Calculated properties

HfZr<sub>2</sub>TiS<sub>8</sub> in Pmm2, orthorhombic; AM05 (remark: doubtful: it includes the strain energy of another functional's geometry); formation energy -1.23 eV per atom
Lu<sub>4</sub>As<sub>3</sub>P in Pm-3m, cubic; DFT-PBE; formation energy -1.49 eV per atom
Co<sub>4</sub>Al<sub>3</sub>Fe in P4/mmm, tetragonal; DFT-PBE; formation energy -0.44 eV per atom
Ag<sub>2</sub>Cu<sub>2</sub>PCl in P4mm, tetragonal; DFT (r2SCAN) (remark: doubtful: it relaxed to a cell whose proportions differ from the given one's by over 8%); formation energy -0.05 eV per atom